Calculated properties

## epsilon-FeSi-type NiSi, neutral Si-site vacancy, 32-atom cell
WC results
density of states within about 0.4 eV of the Fermi energy: 0.337 states/eV per atom

## CuPdGe₄ (space group R-3m, rhombohedral)
PBE results
density of states within about 0.4 eV of the Fermi energy: 0.402 states/eV per atom

## InAu₂Ag₂Y (space group Imm2, orthorhombic)
LDA results
density of states within about 0.4 eV of the Fermi energy: 0.178 states/eV per atom

## Ru7B3 (space group P63mc)
r²SCAN results
density of states within about 0.4 eV of the Fermi energy: 0.822 states/eV per atom